Calculated properties

crystal, symmetry, system, theory, result
strontium yttrium niobium oxide Sr2YNbO6, P21/c, interstitial chlorine atom (Cl_i), "the study of a defect (r2SCAN, against HSE06's band edges)", defect formation energy at mid-gap under the most favorable growth conditions 4.24 eV; E_f(Cl_i) at E_F = E_VBM + E_g/2 with μ_Cl at its elemental value 2.68 eV
La5Ni2PtGa2Si3BrF, P-3m1, -, r2SCAN+rVV10, magnetization M 0.00 Bohr magnetons per atom
Nb3SeS3, P63/m, -, r2SCAN+rVV10, elastic shear modulus 51 GPa; Young's modulus (Y) 129 GPa
LiGd7Cu15TaO32, P1, -, r2SCAN+U, crystallographic density D_x 7.48 g/cc; energy relative to competing phases 38 meV atom⁻¹
lanthanum aluminum nitride La2AlN3, C2/c, -, HSE06, calculated band gap E_g 2.57 eV
palladium copper germanide Pd5Cu2Ge, Pbam, (100) face, r²SCAN, surface energy γ 1.58 J m⁻²
calcium iridium silicide CaIrSi, P213, (221) face, r²SCAN, surface energy γ 1.20 J m⁻²
sodium vanadium sulfide NaV11S2, P4/mmm, -, r²SCAN, formation energy -0.34 eV/atom
ZnGeO3, C2/c, -, HSE06, "smallest vertical energy difference, up to 5 eV, between the electron band and the next band near the conduction band edge in HSE06 2.99 eV"
ZnTcO3F3, Pmn21, -, r2SCAN+rVV10, formation energy -1.95 eV/atom
zinc zirconium nitride ZnZr4N5, P2/m, -, r2SCAN-L, volume 14.0 Å3/atom
alpha-LiAlO2 (10-14), R-3m, -, GGA-PBEsol, E_vac − E_VBM 5.99 eV
nickel indium telluride NiInTe4, P2/m, -, r2SCAN+rVV10, formation energy -0.20 eV/atom
strontium copper silicide SrCuSi, Immm, (011) face, r²SCAN, ΔE_H* (r2SCAN) -0.81 eV; ΔE_N* (r2SCAN) -0.20 eV; r²SCAN adsorption energy difference ΔE_H* − ΔE_N* -0.61 eV
Cd3(BO3)N, R3m, -, r²SCAN, electronic part of the relative permittivity at the r²SCAN level 5.23
thorium carbide Th2C, P-3m1, -, r²SCAN, crystallographic density D_x 10.62 g/cc; energy relative to competing phases 30 meV atom⁻¹; E_coh 6.77 eV/atom; total density of states (TDOS) at E_F 0.69 per eV per atom
NaGaAlF7, Cmcm, no spin, r2SCAN+rVV10, crystallographic density D_x 4.15 g/cc; E_coh 4.64 eV/atom
lithium palladium bromide Li2PdBr4, Cmce, start: HSE06, G0W0 from HSE06 (with r2SCAN's spin-orbit coupling added), "spin-orbit-corrected minimum direct gap from HSE06-based G₀W₀ 2.78 eV; minimum direct gap minus fundamental gap (G0W0 on HSE06, with spin-orbit coupling) 0.00 eV"
Ca3Cu2O4Cl2, I4/mmm, -, "r2SCAN+rVV10, with faces that a learned potential relaxed and DFT didn't", E_form of a 5 nm particle from MLFF-relaxed slabs not re-relaxed in DFT -2.214 eV/atom
Ni2GeSi, P21/m, interstitial C, r²SCAN, binding energy (BE) of one additional C atom -3.18 eV; change in cell volume induced by one extra carbon atom 10.7 Å³; change in the cell's net magnetic moment due to a single carbon interstitial 0.00 μ_B
erbium chloride ErCl2, F-43m, -, r2SCAN+D4, compression modulus 32 GPa
ordered Mg0.375Cd0.375Zn0.25S, R3m, -, HSE06, calculated minimum vertical gap between the valence and conduction bands 3.02 eV; calculated fundamental gap including spin–orbit effects 3.00 eV
lead nickel oxide PbNi3O4, P4/nmm, -, r2SCAN+U, elastic shear modulus 36 GPa; Young's modulus (Y) 93 GPa
HfW2O6, Pnma, -, r²SCAN, compression modulus 201 GPa